CsTlCu₂Cl₄(100) surface (I222, #23), 7.4 Å thick layer
functional: DFT (LDA)
remark: doubtful: it includes the strain energy of another functional's geometry
surface energy: 0.16 J m⁻²

Sr₄Mg₃Zn₂(110) surface (C2/m, #12), 17.0 Å thick layer
functional: DFT-HSE06
remark: doubtful: it includes the strain energy of another functional's geometry
surface energy: 0.62 J m⁻²